Task: estimate the GGA-PBEsol result for In_5/β-Si3N4(10-10) with surface NH2 and NH densities of 4.5 and 4.5 nm⁻², respectively (unreacted with the surface) (remark: the same calculation in r2SCAN+rVV10 missed its lab check; the flat form isn't level).
Answer: energy difference between heaped or upright and flat-lying structures (former minus latter) -0.38 eV